rev-vdW-DF2 run on Al(CH3)2I adsorbed on Al/Cu-terminated η2-CuAl(001) (axes b < c < a) finished: zero-point energy change on adsorption = 0.01 eV, net Bader charge on the adsorbate = -0.30 e, work function change on adsorption (one adsorbate per 1.23 nm²) = 0.05 eV, highest harmonic wavenumber of the adsorbate = 3011 cm-1